When the reaction Cl* + Hf(MeCp)2Me(OMe) → Me* + Hf(MeCp)2Cl(OMe) (Hf(MeCp)2Me(OMe) = methoxo(methyl)bis(methylcyclopentadienyl)hafnium) on (-111) facet of monoclinic HfO2 bearing 2.3 terminal and 6.9 bridging chlorine atoms per square nanometer (10 Pa gas pressure, 1.31 nm² cell) is calculated with transition-state theory on HSE06-D3(BJ)//r2SCAN+rVV10 (remark: r2SCAN+rVV10 missed its lab check on sticking probabilities; includes the strain of a crowded layer), the log10 of the net rate per site in s⁻¹ at 150 °C, ignoring competing reactions is -14.0, the log10 of the net rate per site in s⁻¹ at 250 °C, ignoring competing reactions is -12.1, the log10 of the net rate per site in s⁻¹ at 350 °C, ignoring competing reactions is -10.8 and the log10 of the net rate per site in s⁻¹ at 450 °C, ignoring competing reactions is -9.9. When the reaction [C4H9S]* + Hf(OtBu)4 → OtBu* + [C4H9S]Hf(OtBu)3 (Hf(OtBu)4 = tetrakis(tert-butoxo)hafnium) at a full inhibitor layer of butanethiol (bound by BuSH → C4H9S* + ½ H2; 6.1 per nm²) on bare W(110) (1.48 nm² cell) is calculated with optB88-vdW//r2SCAN+rVV10 (remark: not checked against measurements; a surface atom is drawn up, over an unknown barrier; an inhibitor lifts off the surface, over an unknown barrier; from a constrained structure, not a true saddle), the transition-state energy relative to the separated reactants is 8.08 eV and the transition-state energy relative to the adsorbed state is 9.00 eV. When Mo(CO)6 adsorbed on a full inhibitor layer of benzaldehyde (bound by benzaldehyde → benzaldehyde*; 2.2 per nm²), less one molecule per cell, on bare TiN(100) (1.78 nm² cell) is calculated with transition-state theory on rev-vdW-DF2//r2SCAN+rVV10 (remark: not checked against measurements; its electronic state is in doubt; with estimated vibrations), the molecular desorption activation energy from the local Arrhenius slope at 250 °C is 0.73 eV, the base-10 logarithm of the rate constant for desorption of the intact molecule in s⁻¹ at 150 °C is 10.2, the base-10 logarithm of the rate constant for desorption of the intact molecule in s⁻¹ at 250 °C is 11.9 and the base-10 logarithm of the rate constant for desorption of the intact molecule in s⁻¹ at 350 °C is 13.0. When the reaction O-H* + RuO4 → O-RuO3(OH)* at a full inhibitor layer of (dimethylamino)dimethyl(octyl)silane (bound by SiMe2(nOct)(NMe2) + H* → SiC10H23* + C2H7N; 2.8 per nm²) on OH-terminated amorphous SiO2 (4.1 OH nm⁻²) (10 Pa gas pressure, 1.45 nm² cell) is calculated with transition-state theory on optB88-vdW//r2SCAN+rVV10 (remark: not checked against measurements; an unconfirmed saddle; one patch of a glass that a learned potential made; the slab has a lower form; with estimated vibrations), the log10 of the forward rate constant from the adsorbed state (s⁻¹) at 250 °C is -5.9. When the reaction C12H28NSi* → CH2* + C11H26NSi* at a full inhibitor layer of (dimethylamino)dimethyl(octyl)silane (bound by SiMe2(nOct)(NMe2) → SiC12H28N* + ½ H2; 1.3 per nm²) on clean Cu(111) (1.48 nm² supercell) is calculated with RPBE//r2SCAN+rVV10 (remark: r2SCAN+rVV10 missed its lab check on layers' densities and losses; counts from a higher form of the layer; the products may lie far above their lowest places), the reaction energy to the adsorbed products is 1.02 eV. We ran transition-state theory on optB88-vdW//r2SCAN+rVV10 on the reaction HfCp2Me2 → C12H15Hf* + H* (by C-H scission; HfCp2Me2 = bis(cyclopentadienyl)dimethylhafnium) at a full inhibitor layer of (dimethylamino)trimethylsilane (bound by SiMe3(NMe2) → SiC5H14N* + ½ H2; 1.9 per nm²), less one molecule per cell, on clean Ru(0001) (10 Pa gas pressure, 1.57 nm² cell) (remark: not checked against measurements; an unconfirmed saddle; no path to this product was searched; the inhibitors move aside, over an unknown barrier; with estimated vibrations) and found that its log10 of the net rate per site in s⁻¹ at 150 °C, ignoring competing reactions is 4.1, its log10 of the net rate per site in s⁻¹ at 250 °C, ignoring competing reactions is 4.1 and its log10 of the net rate per site in s⁻¹ at 350 °C, ignoring competing reactions is 4.1.